According to the study of doping limits (r²SCAN, against HSE06's band edges), tetragonal magnesium telluride in P4₂/mnm has a p-type Fermi-level pinning energy above the valence-band maximum of 0.31 eV, an n-type pinning energy below the CBM of 0.00 eV and a larger of the n-type and p-type doping limits of 0.31 eV. At the r²SCAN+rVV10 level, cubic KNa₂Sb in Fm3̄m shows a density ρ of 3.05 g/cm3, an energy relative to the most stable decomposition products of -18 meV/atom and an atomization energy per atom of 2.08 eV/atom. According to r2SCAN meta-GGA, orthorhombic Ti₃CO₂ in Fddd has a formation energy per atom of -2.2 eV/atom. According to r2SCAN meta-GGA, rhombohedral bismuth orthoborate in R3̄ has a computed minimum direct band gap of 3.20 eV.